Computed values

| Formula | System | Functional | Remark | Result |
|---|---|---|---|---|
| unsupported 8-cation-layer HfO2 (100) slab cleaved from the tetragonal P42/nmc phase | indices w.r.t. 3.6×3.6×5.2 Å cell, O swapped for 2 F on both sides, 1× per side per 37 Å² | r2SCAN+rVV10 | not checked against measurements; it may have no barrier to the lower form; rough, as the bare film leaves this phase; only metastable | energy change from the bare film (per O replaced by 2 F, taking up HF and giving off H2O, negative if favorable) -2.343 eV |
| unsupported 8-cation-layer (111) slab cleaved from ferroelectric o-ZrO2 (Pca21) | P ∥ c, 4 H2O(ads) per face, 46 Å² cell | r2SCAN on r2SCAN+rVV10 geometries | the same calculation in r2SCAN+rVV10 missed its lab check; includes the effect of the field from its faces' net charge | energy change from the bare film (per H2O taken up, negative if favorable) -1.119 eV |
| unsupported 8-cation-layer (011) slab cleaved from ferroelectric o-Hf0.5Zr0.5O2 (Pca21) | polar axis c, Hf and Zr in alternate planes, with 1 × (O²⁻ added on the positive face and O²⁻ taken off on the negative face) per 37 Å² cell | r2SCAN on r2SCAN+rVV10 geometries | not checked against measurements; includes the effect of the field from its faces' net charge; it may have no barrier to the lower form; rough, as the bare film leaves this phase; only metastable | energy change from the bare film (per pair of charges put on the faces, negative if favorable) 1.831 eV |